Computed values

crystal & symmetry & functional & shear modulus (Hill average) [GPa] & Young's modulus (Hill average) [GPa] & elastic constant C11 [GPa] & elastic constant C12 [GPa] & elastic constant C13 [GPa] \\
\hline
KTlCl$_2$ (potassium thallium chloride) & R-3m & LDA & 10.49 & 27.95 & 41.19 & 16.31 & 25.11 \\